Calculated properties

Q: What does rev-vdW-DF2//r²SCAN+rVV10 give for the etch step (*O)3SiF + HF(g) + NH3(g) → (*O)2SiF2 + *OH + NH3(g) (HF breaking the Si-O back bond, with NH3 as the proton's relay) on α-cristobalite SiO2(101) with 4.9 NH2 per nm² (1.63 nm² cell) (remark: not checked against measurements; a better way to the gas may need less; the surface is metastable, as it has a lower form)?
A: The desorption energy E_des of the volatile product is 0.39 eV.

Task: estimate the HSE06 result for Ti on Hf's site next to interstitial H in HfO2 (Pca21) (charge -2, spin 1/2, about C1 symmetry, nucleus: Hf with 7 O at 2.05 to 2.29 Å, 3.39 Å from the atom with the most spin) (remark: the electron may be partly the host's own).
Answer: atomic spin population (Voronoi partitioning) 0.002 electrons and d-orbital spin population in the atom's PAW sphere 0.002 electrons

Q: What does CCSD(T)//ωB97X-D3(BJ) give for the gas-phase formation of Sc(SiCl3)Cl2 and SiCl4 from ScCl3 and Si2Cl6 by silylation (remark: not checked against measurements; an atom bridges the metal and another atom in the product)?
A: The H(products) − H(reactants) at 298 K is 55.9 kJ/mol.

Q: What does r²SCAN+rVV10//rev-vdW-DF2 give for the reaction Si2H6* → SiH3SiH2* + H* on Si-terminated IrSi(011) (axes b < a < c) precovered with 4.4 PF3 per nm² (1.57 nm² cell) (remark: not checked against measurements; the surface itself rearranges; a bond is so stretched that an adsorbate may be little more than its pieces)?
A: The reaction energy for separately adsorbed reactants and products is -1.05 eV.

Task: estimate the LAK on r²SCAN geometries result for an O atom (bonded to 2 In and 1 Ga; 3.97 Å from the defect) at an O vacancy (charge +2; the missing O was bonded to 4 In; nearest metals In at 2.2 Å, In at 2.5 Å, In at 2.5 Å, In at 2.6 Å and In at 3.1 Å) in amorphous In-Ga-Zn oxide (In:Ga:Zn = 4:1:1) (remark: such values missed their lab check; a learned potential made the glass).
Answer: ¹⁷O NMR quadrupolar coupling parameter C_Q 5.06 MHz

Q: What does r²SCAN molecular dynamics give for the recoil ejection of SiF from the surface of (2×1)-reconstructed Si(100) surface with each dimer bearing one H and one OH, the latter always on the same side of the row, and then 0.8 × 10¹⁴ cm⁻² of F put in place of OH (kick along the outward normal to the group SiF as a whole, which has 3 Si-Si bonds to the surface and whose Si lies 2.11 Å below the highest atom, 1.18 nm² cell at 0 K, one trajectory after a recoil of 8.701 eV)?
A: The height gain of the SiF after 8.8 fs is 0.52 Å, the height gain of the SiF after 19.3 fs is 1.06 Å, the height gain of the SiF after 29.8 fs is 1.51 Å, the height gain of the SiF after 44.8 fs is 2.04 Å, the height gain of the SiF after 59.8 fs is 2.51 Å and the height gain of the SiF after 79.3 fs is 3.03 Å.

Task: estimate the DD-PBE0 on HSE06 geometries result for a pair made of a Sc-on-Ga substitution and a N vacancy in alpha-GaN (charge +2, spin 1/2, about Cs symmetry, nucleus: Sc with 3 N at 2.02 to 2.05 Å, part of the defect and with the most spin).
Answer: atomic spin population (Voronoi partitioning) 0.202 electrons

Q: What does transition-state theory on HSE06-D3(BJ)//r²SCAN+rVV10 with a ωB97M-V cluster correction give for the reaction Si-H* + AlMe3 → Si-AlMe2* + CH4 (ligand exchange on a hydrogen-ended surface) on 4H-SiC(0001), with one H on each top Si atom (0.98 nm² cell) (remark: not checked against measurements; on the hexagonally stacked one of this polytype's two terraces)?
A: The log10 of the barrier-crossing rate in s⁻¹ per vacant site from the gas phase at 100 °C and 1 Torr is -20.3, the log10 of the barrier-crossing rate in s⁻¹ per vacant site from the gas phase at 200 °C and 1 Torr is -16.2, the log10 of the barrier-crossing rate in s⁻¹ per vacant site from the gas phase at 300 °C and 1 Torr is -13.4, the log10 of the barrier-crossing rate in s⁻¹ per vacant site from the gas phase at 400 °C and 1 Torr is -11.4, the log10(kf/s⁻¹) at 100 °C starting from the adsorbed pre-reaction complex is -14.2 and the log10(kf/s⁻¹) at 200 °C starting from the adsorbed pre-reaction complex is -8.8.

Task: estimate the rev-vdW-DF2 result for the reaction Ru(cymene)(tmm)* → Ru(CH2C(CH)CH2)(cymene)* + H* on Ru(0001) precovered with 3.8 NH per nm² (1.59 nm² cell, cymene: p-cymene, tmm: trimethylenemethane) (remark: this method missed its lab check on clean surfaces' barriers; the clean surface's value is doubtful).
Answer: transition-state energy relative to that on the clean surface, both referenced to the gas phase 0.77 eV

Q: What does HSE06 give for a N antisite on the B site in h-BN (#194) (at the measured lattice, charge -1, spin 1/2, about Cs symmetry, nucleus: B with 3 N at 1.42 to 1.45 Å, 5.25 Å from the atom with the most spin, mean of 2 alike) (remark: a lower, rearranged state exists)?
A: The ¹¹B quadrupolar coupling constant CQ is 3.70 MHz, the η_EFG is 0.13, the atomic spin population (Voronoi partitioning) is 0.002 electrons and the integrated p spin density inside the atomic PAW sphere is 0.002 electrons.

Task: estimate the HSE06 on r²SCAN geometries result for a Ga atom (bonded to 4 O; 3.90 Å from the defect) at an O vacancy (charge 0; the missing O was bonded to 2 Ga and 1 Zn; nearest metals Ga at 1.6 Å, Ga at 1.6 Å, Zn at 2.3 Å, Ga at 2.9 Å and Ga at 3.2 Å) in gallium zinc oxide (amorphous, 5 Ga per 1 Zn) (remark: such values missed their lab check; a learned potential made the glass).
Answer: NQCC C_Q for Ga-71 -11.5 MHz

Task: estimate the r²SCAN with a full core hole result for an O atom (neighbours Ga at 1.85 Å (which has 4 O), Ga at 1.86 Å (5 O), Zn at 2.00 Å (4 O); 1.65 Å from the defect) at an O vacancy (charge +2; the missing O was bonded to 2 Ga and 1 Zn; nearest metals Zn at 1.8 Å, Ga at 2.0 Å, Ga at 2.4 Å, Ga at 3.0 Å and Zn at 3.2 Å) in amorphous Ga-Zn oxide (Ga:Zn = 1:1) (1 eV broadening, energy scale calibrated to ZnO's measured peak) (remark: not checked against measurements; a learned potential made the glass).
Answer: O K-edge absorption intensity at the top of peak 1 of 2 (as a cross section) 1.32 Mb and O K-edge absorption cross section at the 2nd of 2 peaks 0.54 Mb

Task: estimate the HSE06 result for a pair made of a Ga-on-Al substitution and a La-on-Al substitution in alpha-Al2O3 (charge +1, spin 1/2, about C1 symmetry, nucleus: O with 3 Al at 1.87 to 2.00 Å and 1 O at 2.13 Å, with the most spin).
Answer: integrated p spin density inside the atomic PAW sphere 0.495 electrons

Task: estimate the PBEsol on HSE06 geometries result for a Mo-on-In substitution in bixbyite In2O3 (#206) (charge +2, spin 1/2, on the In site with 6 O at a mean 2.19 Å, about C2 symmetry, nucleus: In with 6 O at 2.17 to 2.22 Å, 5.12 Å from the atom with the most spin).
Answer: CQ(¹¹⁵In) -81.9 MHz and atomic spin population (Voronoi partitioning) 0.002 electrons

Q: What does LC-ωPBE-D3(BJ)/SMD//B3LYP-D4 give for the aqueous Si–O cleavage reaction between NH2OH (reacting at its O site) and SiF3-OSiH3 (a molecular model of SiO2) (3 further explicit waters, etchant at 1 mol/L, associative path) (remark: this method missed its lab check; the change with temperature is unreliable)?
A: The log10 of the per-bond transition state theory rate in s⁻¹ at 80 °C in 1 M etchant is 6.9.

Task: estimate the PBEsol on r²SCAN geometries result for an extra Ge atom in amorphous Ir45Ta55 (relaxed from the largest voids, mean over sites) (remark: not checked against measurements; a learned potential made the glass).
Answer: solution energy relative to bulk Ge -0.39 eV

Q: What does HSE06 (partly with r²SCAN force constants) + T-matrix and Boltzmann transport give for a Ce-on-Ga substitution in monoclinic Ga2O3 (octahedral Ga site, charge +1, no free-carrier scattering, averaged over directions) (remark: the same calculation in r2SCAN missed its lab check on dopants that give free carriers; the defect's scattering is probably a little low)?
A: The defect concentration nd that lowers κL by 10% at room temperature is 2.1e+19 cm⁻³ and the defect concentration nd that lowers κL by 50% at room temperature is 4.5e+20 cm⁻³.

Task: estimate the ωB97M-V/SMD//B3LYP-D4 with no outer waters result for the aqueous conversion of [Ag(C2H3N3)2]⁺ (linear, singlet, ligand bound by 2 ring N, protonated at ring N ×2) to [Ag(C2H3N3)2(H2O)]⁺ (T-shaped, singlet, ligand bound by 2 ring N, protonated at ring N ×2) (balanced by liquid water; ligand, in any protonation state: 1,2,4-triazole) (remark: not checked against measurements).
Answer: standard Gibbs energy change (ΔG°, 25 °C) 7.4 kJ/mol

Task: estimate the r²SCAN result for an interstitial Rh atom in Si-rich hydrogenated amorphous silicon nitride (a-SiN:H) containing 13 at.% H (charge 0, mean over cells) (remark: the glass is a bond-switching model).
Answer: net spin moment at the migration saddle point 1 Bohr magnetons, Rh nearest-neighbor distance at the top of the migration barrier 1.88 Å and E_strain(TS) of the amorphous host, migration 0.94 eV

Q: What does r²SCAN give for V on Al's site at the threading edge (a-type) dislocation in AlN (#186) (Burgers vector 1/3⟨11-20⟩, line along [0001], glide plane (1-100), core structure: 4 ring, one defect per 10.0 Å of line) (remark: not checked against measurements)?
A: The (+2/+1) transition level above the bulk valence band maximum for the defect at the dislocation core is 1.20 eV, the (+1/0) transition level above the bulk valence band maximum for the defect at the dislocation core is 1.70 eV, the (0/-1) transition level above the bulk valence band maximum for the defect at the dislocation core is 2.92 eV, the charge transition level ε(+2/+1) in the bulk, relative to the VBM is 1.16 eV, the charge transition level ε(+1/0) in the bulk, relative to the VBM is 2.00 eV and the charge transition level ε(0/-1) in the bulk, relative to the VBM is 4.18 eV.

Task: estimate the r²SCAN+rVV10 with HSE06 band edges result for a Ca-on-Al substitution in zinc blende AlSb (remark: not converged with the cell's size; spin-orbit coupling matters here, and is left out; a charge may not be stable; this method missed its lab check).
Answer: ε(0/+1) − Ev 0.10 eV and Ec − ε(0/+1) 1.65 eV

Q: What does r²SCAN give for titanium interstitial in hydrogenated silicon nitride glass (SiN:H), 20 at.% hydrogen (mean over cells' lowest sites) (remark: not checked against measurements; the glass is a bond-switching model)?
A: The ε(+2/+3) − Ev is 0.47 eV, the ε(+1/+2) − Ev is 0.83 eV and the ε(0/+1) − Ev is 2.14 eV.

Task: estimate the r²SCAN result for Nb substituting for Al at the Σ5 (310)[001] symmetric tilt grain boundary in CsCl-type RhAl (one solute atom per 0.84 nm²) (remark: not checked against measurements).
Answer: solute-induced change in the work of separation per solute atom in the Rice-Wang model, lowest-energy site on either fracture surface (negative = embrittling) 0.09 eV, W_sep(segregated) − W_sep(clean), solute at the lowest-energy site on either fracture surface 0.02 J m-2 and surface segregation energy from a substitutional site in bulk RhAl, solute at its most stable site on either fracture surface (negative if bound) -1.04 eV

Q: What does RPBE on rescaled r²SCAN geometries give for a free-standing 0.56 nm diameter [110] nanowire of Al3Hf (#139) (D022 structure, 8 atoms per repeat, as Al6Hf2, 300 K, current along the wire) (remark: not checked against measurements; partly reconstructed from the ideal cut; functionals differ widely on its moments)?
A: The ballistic conductance is 2.62 G₀, the ballistic conductance per unit cross-sectional area is 0.807 ×10¹⁵ S/m², the ratio of ballistic conductance per cross-sectional area to that of the bulk is 1.78, the conductivity relative to bulk at the same constant relaxation time is 1.90 and the G↑/(G↑ + G↓) in the ballistic limit (↑ = majority spin) is 75 %.

Task: estimate the r²SCAN result for one impact of a neutral 35 eV Ar atom on reconstructed clean β-Si3N4(0001) (incident along the normal, on a line that passes 1.78 Å from N 0.8 Å below the top and 0.46 Å from Si 1.9 Å below the top, slab at 0 K, at the moment of the greatest force on the projectile) (remark: not checked against measurements; one trajectory, not a mean).
Answer: PE vs. resting slab + distant projectile 19.07 eV

Q: What does HSE06 give for a Si vacancy near the interface of nitrided SiO2 on Si0.75Ge0.25(110) strained to Si (2.7 Å into the Si0.75Ge0.25 from interface 1, at a site bonded to 2 Ge + 2 Si, Fermi level at the VBM of Si0.75Ge0.25, against Si) (remark: one site in one model; a nearby site is lower; a lower state of another sort isn't counted; the defect moves or rebonds away from this site; includes a wider rearrangement of the stack; its rebonding leaves an atom further out short of a bond; not checked against measurements)?
A: The E^f (q = 0) is 2.96 eV.

Task: estimate the LDA result for anion-doped polar o-HfO2 with 1.56% of the anion sites occupied by C and 1.56% of the O sites vacant as charge compensation (stress-free, Hf32CO62 cell) (remark: not checked against measurements).
Answer: a-axis lattice constant 5.160 Å, unit-cell parameter b 4.998 Å and lattice parameter c 5.019 Å

Task: estimate the r²SCAN-D4/SMD//B3LYP-D4 result for Si–O bond cleavage in Si(OSiH3)3-OSiH3 (SiO2 cluster model) by HF with H3PO4 in aqueous solution (3 further explicit waters, etchant at 1 mol/L, its parts already together, associative path) (remark: this method missed its lab check).
Answer: Gibbs energy change ΔG for forming the prereaction complex from the separated reactants at 25 °C 36.6 kJ/mol, ΔG_TS1 referenced to the separate reactants (Si–F bond making and H transfer, T = 25 °C) 64.5 kJ/mol, Gibbs free energy of the first intermediate (adduct) relative to the separated reactants at 25 °C 48.5 kJ/mol, G_rel of the 2nd TS (H transfer, 25 °C, reference: reactants at infinite separation) 48.1 kJ/mol, Gibbs free energy change from the separated reactants to the second intermediate, an adduct, at 25 °C 51.9 kJ/mol and relative Gibbs energy of TS3 (Si-O scission, 25 °C, separated reactants = 0) 56.6 kJ/mol

Q: What does HSE06 on r²SCAN geometries give for a Ga atom (bonded to 4 O; 3.78 Å from the defect) at an O vacancy holding one H (charge -1; as H on metal; the missing O was bonded to 1 In and 2 Ga; nearest metals In at 1.8 Å, Ga at 2.0 Å, Ga at 2.2 Å, Ga at 3.3 Å and Ga at 3.5 Å) in indium gallium oxide (amorphous, 1 In per 5 Ga) (remark: such values missed their lab check; a learned potential made the glass; metals trap two of the electrons, and in HSE06 such forms are almost never as stable as charge +1)?
A: The NQCC C_Q for Ga-71 is 23.3 MHz.

Task: estimate the r²SCAN ΔSCF on r²SCAN+rVV10 geometries result for a surface Zn atom (bonded to 3 O, and to O of the adsorbate; 1.4 Å below the adsorbate-free surface's top heavy atom) beside the adsorbed product of the step O-SnMe(NMe2)2* + H2O → O-SnMe(NMe2)(OH)* + HNMe2 (earlier: SnMe(NMe2)3 binds at O-H and loses NMe2 as HNMe2) on hydroxylated w-ZnO(0001) with a bridging OH coverage of 5.6 nm⁻² (coverage 0.92 per nm²) (remark: its lab check passed, but had no case like this; the slab has an unscreened polarization field; the slab's own field lowers the top's lines by roughly 0.2 eV against the substrate's; its calibration, in a metal, may not carry over; the product may have lower forms).
Answer: Zn 2p3/2 binding energy (referenced to the vacuum level of the adsorbate-free surface, calibrated to one measured line) 1024.17 eV

Task: estimate the PW6B95-D3(BJ)//ωB97X-D3(BJ) result for the reactant complex of the gas-phase abstraction Ru(PhEt)(chd) + F → Ru(cyclo[C(CH2CH2)CHCHCHCHCH])(chd) + HF (doublet; PhEt: ethylbenzene, chd: 1,3-cyclohexadiene) (remark: not checked against measurements).
Answer: 298 K enthalpy referenced to the isolated reactants -241.0 kJ/mol

Task: estimate the r²SCAN result for V at the Ru(0001)/TiN(111) coincidence interface with Ti-terminated TiN (one solute atom per 1.01 nm², matched at 16:13 surface cells, rotated by 13.9°, TiN strained by 0.3% and 0.3%) (remark: this method missed its lab check; an idealized interface, with no sites tried inside the TiN; the conductor would break within itself first).
Answer: Rice-Wang strengthening energy per solute atom (positive = strengthening, negative = embrittling), solute remaining on the TiN surface 1.51 eV and W_sep(segregated) − W_sep(clean) per unit area, solute on the TiN fracture surface 0.24 J m-2